We ran optB88-vdW on SrCa<sub>2</sub>Se<sub>3</sub> (space group P-3m1, #164) and found that its hole eff. mass (directional harmonic avg.) is 0.409 m_0. When Na<sub>8</sub>SeO<sub>3</sub> (space group Pm-3m, #221) is calculated with PBEsol (remark: doubtful: two programs disagree under PBEsol), the hole eff. mass (directional harmonic avg.) is 1.022 m_0. We ran PBEsol on ScTaO<sub>4</sub> (scandium tantalate) (space group I-4m2, #119) and found that its hole eff. mass (directional harmonic avg.) is 1.746 m_0, its G<sub>VRH</sub> is 55.58 GPa, its E<sub>VRH</sub> is 150.9 GPa, its isotropic Poisson ratio (VRH) is 0.358 and its aggregate compressional wave velocity V<sub>P</sub> is 6.392 km s⁻¹. When AgBSe<sub>2</sub> (space group Cc, #9) is calculated with LDA, the hole eff. mass (directional harmonic avg.) is 0.693 m_0. We ran PBEsol on LiBaScAs<sub>2</sub> (space group I-4m2, #119) and found that its hole eff. mass (directional harmonic avg.) is 0.524 m_0, its G<sub>VRH</sub> is 25.37 GPa, its E<sub>VRH</sub> is 64.03 GPa, its stiffness matrix element C11 is 93.59 GPa and its stiffness matrix element C12 is 20.20 GPa. When Pb<sub>3</sub>Sn<sub>2</sub>Se<sub>4</sub>Te (space group R3m, #160) is calculated with mBEEF, the hole eff. mass (directional harmonic avg.) is 0.115 m_0. When ZnSnSSe (space group Cm) is calculated with PBEsol, the hole eff. mass (directional harmonic avg.) is 0.474 m_0, the G<sub>VRH</sub> is 5.38 GPa, the E<sub>VRH</sub> is 14.17 GPa, the isotropic Poisson ratio (VRH) is 0.318 and the aggregate compressional wave velocity V<sub>P</sub> is 2.067 km s⁻¹. We ran PBEsol on Rb<sub>2</sub>SnBrCl<sub>3</sub>I<sub>2</sub> (space group Fmm2, #42) (remark: doubtful) and found that its hole eff. mass (directional harmonic avg.) is 0.860 m_0. When Ag<sub>3</sub>NbSe<sub>3</sub>Te (space group R3m, #160) is calculated with r2SCAN, the hole eff. mass (directional harmonic avg.) is 0.596 m_0. We ran PBEsol on K<sub>2</sub>Na<sub>2</sub>Cu<sub>4</sub>Te<sub>3</sub>Se (space group Cm, #8) (remark: doubtful: the gap is so narrow that the bands may be inverted) and found that its hole eff. mass (directional harmonic avg.) is 0.148 m_0. We ran r2SCAN on CsCaAs (space group P4/nmm) (remark: doubtful) and found that its hole eff. mass (directional harmonic avg.) is 1.283 m_0. We ran PBEsol on Pb<sub>4</sub>SnTe<sub>5</sub> (space group I4/mmm, #139) and found that its hole eff. mass (directional harmonic avg.) is 0.102 m_0, its G<sub>VRH</sub> is 28.01 GPa, its E<sub>VRH</sub> is 69.61 GPa, its stiffness matrix element C11 is 81.09 GPa and its stiffness matrix element C12 is 50.45 GPa. We ran vdW-DF3-opt1 on TlCdFI<sub>2</sub> (space group P2<sub>1</sub>/m, #11) and found that its hole eff. mass (directional harmonic avg.) is 0.586 m_0. When LuHOSe (space group P21/m) is calculated with r2SCAN (remark: doubtful), the hole eff. mass (directional harmonic avg.) is 0.765 m_0. When Sb<sub>2</sub>Sc<sub>2</sub>SeS<sub>3</sub>Te<sub>2</sub> (space group Cm, #8) is calculated with rVV10 (remark: doubtful), the hole eff. mass (directional harmonic avg.) is 0.400 m_0. We ran r2SCAN+rVV10 on PdS6F2 (space group C2/m) and found that its hole eff. mass (directional harmonic avg.) is 1.245 m_0. When KRb2Cu3AsP (space group R3m, No. 160) is calculated with r2SCAN+D3(BJ)-ATM, the hole eff. mass (directional harmonic avg.) is 1.166 m_0 and the formation energy referenced to the R-3m phases of KRb<sub>2</sub>Cu<sub>3</sub>P<sub>2</sub> and KRb<sub>2</sub>Cu<sub>3</sub>As<sub>2</sub> is -0.119 meV atom⁻¹. When Ga2SeTeS (space group Cc) is calculated with PBEsol, the hole eff. mass (directional harmonic avg.) is 0.842 m_0, the G<sub>VRH</sub> is 19.97 GPa, the E<sub>VRH</sub> is 49.62 GPa, the highest zone-center phonon frequency of the computed cell is 305.7 cm^-1, the formation energy referenced to the Imm2 phases of Ga<sub>2</sub>SeTe<sub>2</sub> and Ga<sub>2</sub>SeS<sub>2</sub> is 15.32 meV atom⁻¹ and the isotropic Poisson ratio (VRH) is 0.242. We ran AM05 on Sr2OBrI (space group C2/m) (remark: doubtful) and found that its hole eff. mass (directional harmonic avg.) is 3.470 m_0. When Be<sub>2</sub>Zn<sub>3</sub>S<sub>3</sub>Se<sub>2</sub> (space group R3m, #160) is calculated with PBEsol, the hole eff. mass (directional harmonic avg.) is 0.446 m_0, the G<sub>VRH</sub> is 39.13 GPa, the E<sub>VRH</sub> is 100.5 GPa, the stiffness matrix element C11 is 129.5 GPa and the stiffness matrix element C12 is 53.91 GPa. When SrRuZnH<sub>6</sub> (space group R3m, #160) is calculated with PBEsol, the hole eff. mass (directional harmonic avg.) is 5.142 m_0, the G<sub>VRH</sub> is 11.61 GPa, the E<sub>VRH</sub> is 32.37 GPa, the stiffness matrix element C11 is 110.8 GPa and the stiffness matrix element C12 is 36.23 GPa. We ran PBEsol on ZnCdC<sub>2</sub>N<sub>4</sub> (space group R-3m, #166) (1:1 superlattice) (remark: doubtful) and found that its hole eff. mass (directional harmonic avg.) is 0.674 m_0. We ran PBEsol on LiSn<sub>2</sub>Cl<sub>5</sub> (space group P1, #1) (remark: doubtful) and found that its hole eff. mass (directional harmonic avg.) is 1.058 m_0. When SnGe<sub>3</sub>Se<sub>2</sub>STe (space group Pm, #6) is calculated with LDA, the hole eff. mass (directional harmonic avg.) is 0.559 m_0. When Ba<sub>2</sub>ZrTiN<sub>4</sub> (space group P4mm, #99) is calculated with LDA (remark: doubtful), the hole eff. mass (directional harmonic avg.) is 0.438 m_0. We ran r2SCAN on Ca<sub>2</sub>AgInSe<sub>4</sub> (space group I-42m, #121) and found that its hole eff. mass (directional harmonic avg.) is 3.658 m_0. When LiAgGa<sub>2</sub>Te<sub>4</sub> (space group I-4, #82) is calculated with r2SCAN+D3(BJ), the hole eff. mass (directional harmonic avg.) is 0.308 m_0. We ran MS-PBEl on BeCd<sub>3</sub>O<sub>4</sub> (space group I-42m, #121) and found that its hole eff. mass (directional harmonic avg.) is 1.571 m_0. We ran HSE06 on CaAg<sub>2</sub>SnSe<sub>4</sub> (space group I-4, #82) (remark: doubtful) and found that its hole eff. mass (directional harmonic avg.) is 0.540 m_0. When Ga<sub>4</sub>SeS<sub>3</sub>Te<sub>2</sub> (space group Cm, #8) is calculated with r2SCAN (remark: doubtful), the hole eff. mass (directional harmonic avg.) is 0.631 m_0. We ran r2SCAN on CuNb3O8 (space group C2/c) and found that its hole eff. mass (directional harmonic avg.) is 2.632 m_0. When K<sub>2</sub>Sn<sub>2</sub>TeSe<sub>5</sub> (space group P1, #1) is calculated with AK13 (remark: doubtful), the hole eff. mass (directional harmonic avg.) is 2.071 m_0.